First-principles data

crystal  system  method  remark  l = 0 component of the spin population in the atom's PAW augmentation sphere [electrons]  on-site p spin magnetisation within the PAW radius [electrons]  nd↑ − nd↓ in the atom's PAW sphere [electrons]
a-InGaZnO4  In atom (neighbours O at 2.05, 2.09, 2.13, 2.13 and 2.22 Å; nearest metal Zn at 2.95 Å; 2.86 Å from the defect) at interstitial H (charge 0; as H on metal; nearest metals Zn at 1.7 Å, In at 1.9 Å, Ga at 2.8 Å, Zn at 2.8 Å and In at 2.9 Å)  r2SCAN  a learned potential made the glass; the structure isn't a minimum in HSE06; this form is never the stable one in HSE06  -0.001  -0.001  0.000